| crystal | case | method | remark | result |
|---|---|---|---|---|
| isolated system of one neutral rubidium atom and one neutral iridium atom | lowest electronic state found, relative to the separate atoms | scalar-relativistic Hartree-Fock | not checked against measurements | interatomic potential at 0.8 Å 614.9 eV; interatomic potential at 0.9 Å 378.1 eV; interatomic potential at 1 Å 234.7 eV |
| an isolated pair of neutral Be and K atoms | lowest electronic state found, relative to the separate atoms | scalar-relativistic MP2 | not checked against measurements | interatomic potential at 0.07 Å 9811.5 eV; interatomic potential at 0.1 Å 5828.6 eV; interatomic potential at 0.125 Å 4113.9 eV; interatomic potential at 0.15 Å 3060.3 eV; interatomic potential at 0.2 Å 1873.2 eV; interatomic potential at 0.25 Å 1229.8 eV |